andalusite (Al₂SiO₅), temperature: 600
functional: HSE
lattice thermal conductivity along the c axis at 600 K (BTE, HSE06): 6.85 W/mK